{"compound": "hexagonal Zr7V intermetallic", "space_group": "P-6m2, #187", "method": "PET-OMat-S (machine-learned potential)", "remark": "without LO-TO splitting", "highest Γ-point phonon frequency [cm^-1]": 228}
{"compound": "antifluorite Mg2Ge", "method": "MACE-MPA-0 (machine-learned potential)", "longitudinal sound speed in the polycrystalline material [km s⁻¹]": 5.573, "polycrystalline transverse sound velocity [km s⁻¹]": 3.291, "Debye temperature from elastic wave velocities [K]": 389.2, "experimental value": "Debye temperature = 492 K (single crystal, from elastic constants)"}
{"compound": "orthorhombic CSi3", "space_group": "Cmcm, #63", "method": "r2SCAN meta-GGA", "compression modulus [GPa]": 134}
{"compound": "HgZn2Sn", "space_group": "F-43m", "method": "DFT-LDA", "theoretical electronic band gap [eV]": 0.0}
{"compound": "monoclinic SnCl4 (tin chloride)", "space_group": "P2/c, #13", "method": "PBE+D3(BJ)", "remark": "without LO-TO splitting", "highest Γ-point phonon frequency [cm^-1]": 351}
{"compound": "LaInSeTe", "space_group": "R3m", "method": "DFT (PBE)", "frequency of the lowest Γ-point optical mode (negative values denote imaginary frequencies) [cm^-1]": 49.31}
{"compound": "monoclinic Pb3Ti2SnO9 (lead titanium tin oxide)", "space_group": "Pm, #6", "system": "ε_biax = -1% in the (001) plane", "method": "DFT (PBEsol)", "average volume per atom [A^3/atom]": 13}
{"compound": "alpha-SnCsI3", "space_group": "Pm-3m, #221", "system": "+1.6% [001] uniaxial strain, lateral dimensions fixed", "method": "PW91", "energy relative to the unstrained structure [meV atom⁻¹]": 1.349, "uniaxial normal stress (compression negative) [GPa]": 0.534}